{"compound": "SnGePt2O8", "space_group": "Immm", "method": "HSE", "remark": "doubtful: the cell and its end members may not have kept one structure", "mixing energy relative to SnPtO4 and GePtO4 in the Cmmm structure [meV atom⁻¹]": 14.72}